HSE06 on r2SCAN+rVV10 geometries gives a free-standing (011) slab of polar orthorhombic (Pca21) Hf0.5Zr0.5O2 with 8 cation layers (polar axis c, Hf and Zr in alternate planes, with 1 × (O replaced by NH) on each face per 37 Å² cell, faces named by its polarization as cut) (remark: not checked against measurements; the film left that phase as it relaxed, and what it became depends on the search; sensitive to the arrangement of H) a vacuum level at the polarization's positive face minus that at its negative face of -0.03 eV. r2SCAN+rVV10 predicts that rutile-phase TiO2 containing 1 Ba in place of Ti and 2 F in place of O per 8 formula units (lowest-energy configuration found, zero stress, space group Imm2, ideal rutile axes a ≤ b) (remark: not checked against measurements; the rutile cell is partly reconstructed) has a lattice constant a of 5.053 Å, a lattice constant b of 5.053 Å, a lattice constant c of 2.982 Å, a volume per formula unit of 37.19 Å³ and a largest deviation of a cell angle from 90° of 12.4 degrees. r2SCAN ΔSCF on r2SCAN+rVV10 geometries gives a surface Co atom (bonded to 2 H and 9 Co; 0.1 Å above the adsorbate-free surface's top heavy atom) beside reacted AsH3 (split into As (on Co) and 3 × H (on Co)) on clean Co(0001) (surface coverage 1.19 nm⁻²) (remark: its lab check passed, but had no case like this; its calibration, in a metal, may not carry over; other products may be lower; about the mean of a spin-split line) a core-level Co 2p3/2 binding energy (from the Fermi level, calibrated to one measured line) of 778.40 eV. binary-encounter-Bethe (BEB) theory on Hartree-Fock orbitals with an ωB97M-V threshold predicts that gaseous In(tBu)2 (name: bis(tert-butyl)indium) (remark: not checked against measurements) has a peak total electron-impact ionization cross section of 26.1 Å² and an electron energy at the peak of the ionization cross section of 73 eV. harmonic transition-state theory on RPBE//rev-vdW-DF2 gives the reaction IrCp(CO)2* → IrCp(CO)* + CO* on Si-terminated IrSi(011) (axes b < a < c) a log10 of the forward rate constant in s⁻¹ (200 °C) of 13.0, a log10 of the forward rate constant in s⁻¹ (300 °C) of 13.1, a log10 of the forward rate constant in s⁻¹ (400 °C) of 13.1, a log10 of the backward rate constant in s⁻¹ (300 °C, per site at unit coverages) of 11.1 and a log10 of the reaction probability per collision from the gas (300 °C) of -3.3. ωB97M-V//r2SCAN+rVV10 predicts that the reaction O-H* + SiMe3(NC4H8) → O-SiMe2(NC4H8)* + CH4 (first ligand exchange) on α-cristobalite SiO2(101) with single silanols (one OH per surface Si) at 4.9 per nm² (surface supercell of 1.63 nm²) (remark: not checked against measurements) has an adsorption energy before reaction (negative if bound) of -1.01 eV, a reaction energy (from the separated reactants to the separated products) of -1.88 eV, a reaction energy (from the separated reactants to the separated products, at the best site found) of -2.09 eV, a reaction energy (from the separated reactants to the adsorbed products, before desorption) of -2.06 eV and a desorption energy of the gaseous product of 0.18 eV. r²SCAN predicts that interstitial H at the coincidence interface of B20 CoSi(001) with Ti-terminated TiN(111) (one solute atom per 1.15 nm², matched at 6:15 surface cells, rotated by 0°, TiN strained by 1.5% and -2.4%) (remark: this method missed its lab check; an idealized interface, with no sites tried inside the TiN; the host has moments that may be an artifact; the interface was relaxed in a higher electronic state; the conductor would break within itself first) has a Rice-Wang change in the work of separation per solute atom (negative if embrittling) (solute on the TiN fracture surface) of -1.16 eV and a change in the work of separation per area (solute on the TiN fracture surface) of -0.16 J/m². B2GP-PLYP-D3(BJ)//ωB97X-D3(BJ) predicts that dissociative ionization of gas-phase MoOClI by electron impact to give MoOCl⁺ + I + 2e⁻ (remark: not checked against measurements) has a thermochemical threshold energy at 0 K of 11.44 eV. r²SCAN predicts that InP (F-43m) with Be replacing 3.7% of the In atoms (7.3×10²⁰ cm⁻³) (periodic impurity array (q = 0), undoped r2SCAN+rVV10 latt. params., w/o SOC) (remark: the same calculation in HSE06 missed its lab check) has a rise of the absorption edge (undoped host with as many holes in rigid bands) of 0.359 eV, an optical effective mass (undoped host with as many holes in rigid bands) of 0.517 m_e and a unscreened plasma energy (undoped host with as many holes in rigid bands) of 1.39 eV. B2GP-PLYP-D3(BJ)//ωB97X-D3(BJ) predicts that F⁻ formation from gaseous PtOF by electron-induced ion-pair dissociation, leaving PtO⁺ (remark: not checked against measurements; a ground state's spin is unsure) has a thermochemical threshold energy at 0 K of 10.45 eV. PBEsol ΔSCF on r2SCAN+rVV10 geometries predicts that a B atom (in BCl2; bonded to 2 Cl, and to 3 Ru of the surface) of reacted BCl3 (split into BCl2 (on Ru) and Cl (on Ru)) on clean Ru(0001) (surface coverage 0.99 nm⁻²) (remark: its lab check passed, but had no case like this; other products may be lower) has a core-level B 1s binding energy (from the Fermi level, calibrated to one measured line) of 190.36 eV. HSE06 gives a nickel atom occupying a silicon lattice site in zincblende Ge0.5Si0.5 (remark: this method missed its lab check on levels) a zero phonon line (electron capture at charge 0) of 0.70 eV. PBE0-D3(BJ)//ωB97X-D3(BJ) predicts that the gas-phase dissociative ionization e⁻ + tBuSH → CH3C(CH2)(CH3)SH + H⁺ + 2 e⁻ (parent molecule: tert-butanethiol) (remark: not checked against measurements) has a thermochemical threshold energy at 0 K of 17.74 eV. LDA gives P42/nmc-phase Hf0.5Zr0.5O2 whose cation sites are 6.25% Sc and whose anion sites are 3.12% F (zero stress, one Hf15Zr15Sc2O62F2 special quasirandom structure (SQS)) (remark: not checked against measurements) a shortest edge of the pseudocubic cell of 5.020 Å, a middle edge of the pseudocubic cell of 5.020 Å and a longest edge of the pseudocubic cell of 5.108 Å. r2SCAN+rVV10 gives a c-HfO2 (111) slab in vacuum (Fm-3m, 5 cation layers) (at +3% biaxial strain, bare, held to its symmetry) (remark: this method missed its lab check; keeps its phase only while its symmetry is held) a change from the bulk in the spacing between cation layers 1 and 2 (counted from the surface, mean of both faces) of -1.6 % and a change from the bulk in the spacing between cation layers 2 and 3 (counted from the surface, mean of both faces) of 0.3 %. r²SCAN gives slip by 1/3[1-100] on (0001) in AlN (P63mc) (in the glide set, with 10×10²⁰ free holes per cm³) (remark: not checked against measurements) a unstable stacking fault energy (relaxed only along the normal) of 2143 mJ/m², a fraction of the slip at the energy's maximum (relaxed only along the normal) of 0.5, a greatest restoring stress (relaxed only along the normal) of 37.47 GPa and a fault energy after the whole slip (relaxed only along the normal) of 211 mJ/m². ωB97X-D3(BJ) predicts that the gas-phase silylation TaI5 + Si2H6 → Ta(SiH3)I4 + SiH3I has a Ta-Si distance (new bond in the first product) of 2.61 Å, a Ta-Si Mayer bond order (new bond in the first product) of 0.95, a Hirshfeld charge on the Ta in the first product of 0.29 e, a Si-I distance (new bond in the second product) of 2.42 Å, a Si-I Mayer bond order (new bond in the second product) of 1.14 and a Hirshfeld charge on the Si in the second product of 0.28 e. r2SCAN with semicore states gives an O atom (bonded to 4 Zn at 1.93 to 2.00 Å) (the higher in coupling of 2 such) in In-Zn-O in the amorphous phase (In:Zn at. ratio 1:5) (defect-free quenched configuration #1) (remark: such values missed their lab check; a learned potential made the glass; the sign means little, as η is near 1) a quadrupole coupling C_Q of ¹⁷O of 1.61 MHz. LAK on r2SCAN geometries predicts that Ia-3 In2O3 containing 1.9×10²¹ Zr atoms/cm³ in place of 6.25% of the In atoms (charge-neutral periodic doping, site bonded to 6 oxygen atoms, cell fixed to the undoped r2SCAN lattice, dopant site symmetry 2, no spin-orbit interaction) (remark: not checked against measurements; another form is close in energy, and other methods may prefer it) has a mean energy of the Zr d level in the conduction band (above the valence band edge) of 5.51 eV, a bottom of the Zr d level in the conduction band (above the valence band edge) of 4.72 eV, a top of the Zr d level in the conduction band (above the valence band edge) of 6.04 eV, a filling of the Zr d level in the conduction band of 0.0 % and a share on Zr of the Zr d level in the conduction band of 52 %. transition-state theory on ωB97M-V//r2SCAN+rVV10 gives the reaction [C4H12NSi]* + Ru(tmm)(CO)3 → [C4H12NSi]Ru(tmm)(CO)2* + CO (Ru(tmm)(CO)3 = tricarbonyl(trimethylenemethane)ruthenium) at a full inhibitor layer of bis(dimethylamino)dimethylsilane (bound by SiMe2(NMe2)2 + H* → SiC4H12N* + C2H7N; 1.8 per nm²), less one molecule per cell, on amorphous Al2O3 with 7.2×10¹⁴ OH/cm² (1.11 nm² slab cell, gas phase at 10 Pa) (remark: not checked against measurements; an unconfirmed saddle; one patch of a glass that a learned potential made; the slab has a lower form; with estimated vibrations) a log10 of the net rate per site in s⁻¹, ignoring competing reactions (150 °C) of -14.9, a log10 of the net rate per site in s⁻¹, ignoring competing reactions (250 °C) of -12.1 and a log10 of the net rate per site in s⁻¹, ignoring competing reactions (350 °C) of -10.2. RPBE ΔSCF on r2SCAN+rVV10 geometries gives an F atom (bonded to W; F-W 1.90 Å) of intact adsorbed WF6 on clean (001) face of TiSi2 in the C54 structure (surface coverage 0.64 nm⁻²) (remark: its lab check passed, but had no case like this; the thin slab distorts; the surface is metastable, as it has a lower form; at best metastable, as a reacted form is lower) a core-level F 1s binding energy (from the Fermi level, calibrated to one measured line) of 682.93 eV. rev-vdW-DF2 predicts that the Mo(NH3)(CO)4 adsorbate on the mixed molybdenum/nitrogen termination of beta-Mo2N(001) has a Mo-N bond length within the adsorbate of 2.26 Å. transition-state theory on HSE06-D3(BJ)//r2SCAN+rVV10 (no better than guessing on published processes) gives the initial uptake of tetrakis(dimethylamido)hafnium after the inhibitor trimethoxy(propyl)silane (100 Pa; a layer with a one-molecule gap in each cell wherever it stays) on OH-terminated amorphous MoO3 (4.1 groups/nm², a model for natively oxidized Mo) relative to OH-terminated amorphous HfO2 (6.7 groups/nm²) (precursor gas at 10 Pa) (remark: r2SCAN+rVV10 missed its lab check on sticking probabilities; first steps on ideal surfaces, not a film's selectivity; one patch of a glass that a learned potential made; the limits are for a further step that takes 1 s or no time; this approach missed its lab check on selectivity; uptake on oxidised Mo is rough) a lower limit of log10 of the uptake rate on oxidised Mo over that on HfO2 (150 °C) of 4.8 and a upper limit of log10 of the uptake rate on oxidised Mo over that on HfO2 (150 °C) of 11.4. r2SCAN+rVV10 gives a (100) superlattice of anatase TiO2 and GeO2 (1 and 1 cation planes in turn, stress-free, space group P21/m) (remark: not checked against measurements) a mean bond length of Ge of 1.891 Å, a shortest bond of Ge of 1.871 Å, an effective coordination number of Ge of 6, a largest displacement of Ge from its ideal site of 0.07 Å, a mean bond length of Ti of 1.940 Å and a shortest bond of Ti of 1.914 Å.